Simulation summary

compound  symmetry  system  functional  remark  result
Zn4Ag  I4/mmm  neutral missing Ag atom (VAg), 25-atom cell  r2SCAN+D3(BJ)-ATM  -  density of electronic states g(E) within roughly 0.4 eV on either side of the Fermi level 0.261 states/eV per atom
Hg3STe2  C2  substitutional Se on the S site (SeS), 25% Se  SCAN  -  theoretical largest energy gap near the Fermi level 1.080 eV; theoretical energy separation between the highest filled and lowest empty states 1.080 eV
Al4CoRh3  P4/mmm  substitutional Pb on the Al site (PbAl) (8-fold site), 1 in 16  DFT (PBEsol)  doubtful  net spin magnetization integrated over the cell 1.481 μ_B
Y3Cu2  Cmmm  (110) surface, 12.7 Å film  DFT-LDA  doubtful: it includes the strain energy of another functional's geometry  E_surf 1.3 J/m2
L12 Ni3Ge  -  -  DFT (PBEsol)  -  density of electronic states g(E) within roughly 0.4 eV on either side of the Fermi level 0.694 states/eV per atom
InAlPSb  P3m1  -  PET-OMAD-S (machine-learned potential)  -  wavenumber of the lowest-lying optical phonon at the Brillouin zone centre (negative if imaginary) 32.07 cm^-1
SiP  R-3m  ultrathin sheet, 1 layer  HISS  -  ionization potential (IP) 6.7 eV
Mn2GeBr6  C2/m  Cu substituting for Mn, 1 in 8  r2SCAN+rVV10  -  theoretical largest energy gap near the Fermi level 2.454 eV; theoretical energy separation between the highest filled and lowest empty states 0.121 eV
NiRuTa2Si2  R3m  (11-20)-oriented surface, 4.1 Å film  DFT (PBEsol)  doubtful: the gap is so narrow that the bands may be crossed or inverted  theoretical smallest direct gap 0.028 eV
Ni7PdFe4  P-1  -  DFT (PBEsol)  -  mean atomic volume 11 Å³/atom
HfTi2V2N5  I4/mmm  (110) surface, 6.3 Å film  r2SCAN+SOC  -  density of electronic states g(E) within roughly 0.2 eV on either side of the Fermi level 0.648 states/eV per atom
Ag3Pd12V  P4/mmm  neutral missing Ag atom (Va_{Ag}) (site 2 of 2), 32-atom cell, from the pure elements  DFT (PBEsol)  -  E_f 1.6 eV
Al2MnV  P4/mmm  neutral Mn-on-vanadium antisite (Mn_{V}), 32-atom cell, from the pure elements  r2SCAN meta-GGA  doubtful  E_f 0.2 eV
GaBNP  -  neutral Ga-on-B antisite (GaB) in a sheet, 32-atom cell  HSE06 hybrid DFT  -  electron affinity (EA) 3.7 eV
K2LiInAs2  Cmce  (110) surface, 14.8 Å film  PBEsol+D3(BJ)  -  electron affinity (EA) 2.6 eV
Ge8SiC  Imm2  neutral missing C atom (VC), 50-atom cell  HSE06 hybrid DFT  -  density of electronic states g(E) within roughly 0.4 eV on either side of the Fermi level 0.123 states/eV per atom
Mn  Pm-3n  (111)-oriented surface, 4.1 Å film  DFT (PBEsol)  doubtful  mean NN distance 2.318 Å; film thickness measured between the outermost atomic centers 3.789 Å; minimum distance between any two atoms 2.283 Å
SiN2  Pa-3  Bi substituting for Si, 1 in 16  r2SCAN meta-GGA  -  theoretical largest energy gap near the Fermi level 2.040 eV; theoretical energy separation between the highest filled and lowest empty states 0.252 eV
Al5Ni2PtCo2  P4mm  neutral missing Al atom (VAl) (next to 8 Co), 40-atom cell, from the pure elements  MACE-MPA-0 (machine-learned potential)  -  E_f 3.1 eV
B2PSb  R3m  -  LAK  doubtful: it includes the strain energy of another functional's geometry  enthalpy of formation 0.1 eV per atom
SrZn11  I41/amd  Ga substituting for Zn (site 3 of 3), 1 in 22  HSE06 hybrid DFT  -  substitutional energy 0.1 eV
ordered MoS1.5Te0.5  C2/m  ultrathin sheet, 3 layers  rVV10  -  theoretical smallest direct gap 1.232 eV
ordered In0.75Al0.25P0.75As0.25  R3m  substitutional Se on the As site (SeAs) (next to 4 In), 1 in 6  r2SCAN meta-GGA  -  cell length a 4.138 Å; unit-cell edge length c 81.40 Å; doped-site bond distance d_avg, averaged over the 4 nearest neighbours 2.706 Å; per-atom volume change ΔV/V0 0.487 %
AlCuAuMn  F-43m  (110)-oriented surface, 8.6 Å film  DFT (PBEsol)  -  density of electronic states g(E) within roughly 0.2 eV on either side of the Fermi level 0.469 states/eV per atom; largest atomic spin magnetic moment 3.937 μ_B